LiPmSb2 (P4/nmm)
functional: r²SCAN+rVV10
formation enthalpy: -1.0 eV atom⁻¹

LiSrN (Pnma)
functional: r2SCAN
formation enthalpy: -0.6 eV atom⁻¹